compound & space group & theory & result \\
\hline
CuZn2AlTe4 & I-42m & r2SCAN+rVV10 & Zn NQCC (absolute value) 0.500 MHz; highest zero-field quadrupole resonance frequency of the Zn nuclei 0.150 MHz; V$_{zz}$ at the Al nucleus 0.035 ×10²¹ V/m²; aluminum electric field gradient (EFG) asymmetry parameter 0.00; Al NQCC (absolute value) 0.125 MHz; highest zero-field quadrupole resonance frequency of the Al nuclei 0.038 MHz \\
N2O & Pnma & r2SCAN+rVV10 & conduction-band effective mass along c 1.4 m_e; electron m* (∥ b) 2.0 m_e; electron mass parallel to the a-axis 4.5 m_e \\
RhSbSe3 & Pnma & r²SCAN & volume per atom 23.1 Å^3/atom \\
PdIn$_2$ & Fm$\bar{3}$m & r²SCAN & CIELAB lightness 81; CIELAB a* (+ red, − green) 14; CIELAB b* -7; C* value in CIELAB color space 16 \\